First-principles data

Calculations on a Br atom occupying an I lattice site (Br_I) (site 1 of 2) in BiIn2NaI6 (space group R3) (with 4.17% bromine) with hybrid DFT (HSE06) yield a unit cell dimension a of 8.491 Å, a c of 21.48 Å, an average distance from the dopant site to its 4 nearest neighbors of 3.210 Å and a relative change in mean atomic volume of -0.788 %. With DFT (r2SCAN), we obtain for a (10-10) slab of SrRa2Po3 (space group P-3m1) (8.7 Å thick) an E_vac − E_CBM of 2.97 eV. With PET-OMAD-S (machine-learned potential), we obtain for V2Nb2B3 (space group C2/m) an isotropic shear modulus μ (Hill approximation) of 114.5 GPa, a Hill Young's modulus EH of 282.1 GPa, a polycrystalline Poisson's ratio ν (Hill average) of 0.232, a vL (polycrystal) of 7.249 km/s, a vt (polycrystal) of 4.284 km/s and an elastic-constant Debye temperature TD of 614.3 K. With r2SCAN+D3(BJ)-ATM+SOC, we obtain for a Hf atom occupying an In lattice site (Hf_In) in phi-In2Ag (1 out of 16) an electronic density of states near the Fermi level (within about 0.4 eV) of 0.405 states/eV per atom. Experimentally, As2SSe2 (amorphous) has an optical gap of 1.94 eV. Calculations on As2SSe2 (space group R-3m) with PBEsol+D3 yield a calculated largest Eg near the Fermi energy of 0.404 eV and a calculated HOMO-LUMO energy gap ΔEHL of 0.404 eV. Calculations on In2Cd3Rh6Mn (space group Cmmm) with DFT (PBEsol) yield a net magnetic moment μ of 0.35 μ_B/atom. Calculations on a Mg atom occupying a Mn lattice site (Mg_Mn) (site 2 of 4) in Mn13Si3 (space group Pm-3m) (1 out of 26) with PBEsol+DMFT (remark: doubtful: the result may owe much to the strain of another method's geometry) yield a largest paramagnetic-state d-shell local moment at long times of 2.917 μB and a highest instantaneous on-site magnetic moment of the d electrons of 3.239 μB. Calculations on a (110) slab of RhRuHf2 (space group Fm-3m) (4.6 Å thick) with BEEF-vdW yield a work function Φ of 4.19 eV.